First-principles data

## PoTeCl2 (C2/m, no. 12)
rev-vdW-DF2 results
remark: doubtful: it includes the strain energy of another functional's geometry
mixing enthalpy with respect to C2/m PoCl and C2/m TeCl: -3.492 meV atom⁻¹